S2 Se1 Te1 Zr2 (P3m1) was studied in BEEF-vdW, where its volume equals 27 Å³ per atom.
Bi1 Ti2 (I4/mmm) (biaxial ε$_{∥}$ = +3%, (100) plane) was studied in MS0, where its density of states within about 0.2 eV of the Fermi level equals 1.077 states/eV per atom.
Within r2SCAN, Zn6TiO8 (Fm-3m) (+0.75% uniaxial strain along [111]) is found to have a calculated band gap of 2.1 eV.
Within N12-SX, BeTe (F-43m) (+1.5% uniaxial strain along [001], other dimensions held) is found to have a calculated band gap of 2.7 eV. Measurements on unstrained BeTe (F-43m) find a band gap of 2.8 eV (indirect).
SrB2SiO6 (R-3) was studied in PBEsol, where its static dielectric constant equals 9.
Within PBEsol, Cd3 Hg2 S6 Zn1 (P3m1) (remark: doubtful: the gap is so narrow that the bands may be inverted) is found to have a hole mass (harmonic mean over directions) of 0.166 m_e.
Within PBEsol, Cu2 In3 Pd1 Y3 (P$\bar{6}$2m) is found to have an elastic Debye temperature of 289.9 K.
Pb1 S1 Se1 Sn1 (R3m) was studied in mBJ (remark: doubtful), where its hole mass (harmonic mean over directions) equals 0.113 m_e.
Within PET-MAD-S 1.6 (machine-learned potential), SrAlF6 (Fm-3m) (+2.4% biaxial strain in the (001) plane) is found to have a lowest optical phonon at the zone centre (negative if imaginary) of -33.65 cm⁻¹.
ordered Ta$_{0.375}$Nb$_{0.625}$ (P4/mmm) was studied in HSE12s+SOC, where its density of states within about 0.2 eV of the Fermi level equals 1.209 states/eV per atom.
Within HSE06, C1 Si3 Sn4 (P3m1) (biaxial ε$_{∥}$ = +2.25%, (0001) plane) is found to have a calculated band gap of 0.0 eV.
Rb2TlInBr4 (P2/m) was studied in PBEsol (remark: doubtful), where its hole mass (harmonic mean over directions) equals 1.888 m_e.
Nb1 O6 Sn1 Ta1 (Cm) (biaxial ε$_{∥}$ = +0.5%, (001) plane) was studied in PBEsol (remark: without LO-TO splitting), where its highest zone-center phonon frequency equals 805 cm⁻¹.
Mg2BeS3 (Cc) (+1.5% shear strain between [010] and [001]) was studied in PET-OMat-S+D3(BJ) (machine-learned potential), where its energy relative to the unstrained cell equals 0.481 meV/atom and its shear stress equals 0.529 GPa.
Within LDA, C1 O1 Zr2 (Pmma) is found to have a calculated band gap of 0.0 eV.
Within PET-OMat-S (machine-learned potential), Ca3CoC4 (C2/m) (remark: doubtful: it relaxed to a cell whose proportions differ from the given one's by over 8%) is found to have a volume of 15 Å³ per atom.
Al6 Si5 (R$\bar{3}$c) (biaxial ε$_{∥}$ = -0.8%, (0001) plane) was studied in HSE06, where its lowest optical phonon at the zone centre (negative if imaginary) equals 75.13 cm⁻¹.
Within PBEsol, Al1 Ge1 Mn1 (Pnma) (remark: without LO-TO splitting) is found to have a highest zone-center phonon frequency of 442 cm⁻¹.
Mg1 N2 Sr1 Zn1 (I4mm) was studied in PBEsol, where its density of states within about 0.2 eV of the Fermi level equals 0.036 states/eV per atom.
Cd2 Mg1 S3 (Immm) was studied in LDA, where its volume equals 18 Å³ per atom.
Cu1 Se2 (P6$_{3}$/mmc) was studied in BLYP, where its calculated band gap equals 0.0 eV. In the lab, Cu1 Se2 (phase not stated) shows a band gap of 0 eV (a metal, no gap).
Within PBEsol, Ag1 Bi1 Se3 Sr1 (Cmcm) (remark: doubtful) is found to have a hole mass (harmonic mean over directions) of 0.364 m_e.
C5 Si3 Ta1 Ti1 (P3m1) was studied in SevenNet-0 (machine-learned potential), where its lowest optical phonon at the zone centre (negative if imaginary) equals 66.40 cm⁻¹.
Within PBEsol, Al1 As1 In1 P1 (Pmc2$_{1}$) is found to have a lowest optical phonon at the zone centre (negative if imaginary) of 42.85 cm⁻¹, a mean lattice thermal conductivity at 300 K of 18.51 W/(m K) and a mean lattice thermal conductivity at 300 K with a single isotope of each element of 18.54 W/(m K).
Sb1 Ta1 Ti2 (P4/mmm) (with the lattice vectors of Ti$_{2}$TaBi) was studied in LDA, where its density of states within about 0.2 eV of the Fermi level equals 0.709 states/eV per atom and its mean Fermi velocity equals 3.392 10⁵ m/s.
Al1 Cd1 Cu1 Se3 (Cm) was studied in PBEsol, where its volume equals 23 Å³ per atom.
Within PET-OMat-S (machine-learned potential), Pb3SnSeTe3 (P4/mmm) (+2% biaxial strain in the (001) plane) (remark: without LO-TO splitting) is found to have a highest zone-center phonon frequency of 121 cm⁻¹.
Pb7Se6Te (R3m) was studied in r2SCAN, where its hole mass (harmonic mean over directions) equals 0.723 m_e.
Cu1 Hf1 Zr2 (P4/mmm) was studied in r2SCAN (remark: without LO-TO splitting), where its highest zone-center phonon frequency equals 176 cm⁻¹.
Al3B2NAs4 (R3m) (on the lattice of Ga3B2NAs4) was studied in SOGGA, where its density of states within about 0.2 eV of the Fermi level equals 0.136 states/eV per atom.
Within SOGGA, Al3 Mo2 (Fdd2) (remark: doubtful: it includes the strain energy of another functional's geometry) is found to have a formation energy of -0.1 eV per atom.
Within GW (G₀W₀@HSE06), Al2 Bi1 Li1 O6 (R3) is found to have a calculated band gap of 3.6 eV.